Computed values

Q: What does r2SCAN+rVV10 give for the reaction CH3* → CH2* + H* (decomposition of an adsorbed fragment; the group's H moves to a surface As atom that is bonded to its site, and its C atom bonds to a surface In atom that is two bonds from its site) at two bonded surface atoms (In-CH3 and As-H) on otherwise clean InAs(110) (1.57 nm² cell)?
A: The length of the newly formed H-As bond in the product is 1.53 Å and the length of the newly formed C-In bond in the product is 2.18 Å.